Within r²SCAN, Nb5Ga13 (Cmmm) is found to have an unscreened Drude ħω_p of 2.84 eV, a lowest bare plasma energy over all polarisations of 2.06 eV, a lowest plasmon energy of 16.22 eV, an opaque-surface solar absorptance α_sol of 51 %, a luminous transmittance of a 10 nm thick film of 21 % and a spectral extent of optical hyperbolicity of 0.00 eV. Within r2SCAN+rVV10, monoclinic Sc₂IBr₂ (C2/m) is found to have a ΔE_hull of 12 meV atom⁻¹, a cohesive energy E_c of 4.03 eV per atom, a mass density of 4.17 g/cm³ and a SOC-corrected formation energy of -1.455 eV per atom. Within r2SCAN+U shifted to the HSE06 gap, Mn3Nb(PO4)4 (P1) is found to have a long-wavelength refractive index of 1.88, an optical dielectric constant of 3.54, a real part of the complex refractive index at 589 nm of 2.06, a birefringence in the long-wavelength limit of 0.132, a birefringence at 589 nm of 0.305 and an E_onset (direct absorption, α = 1/μm) of 1.76 eV. orthorhombic Zr₂La (Cmcm) was studied in r²SCAN, where its EFG V_zz (La) equals -16.5 ×10²¹ V/m², its quadrupole asymmetry parameter for lanthanum equals 0.05, its unsigned quadrupole coupling constant (QCC) of La equals 82.1 MHz and its highest nuclear quadrupole resonance frequency of lanthanum equals 17.6 MHz.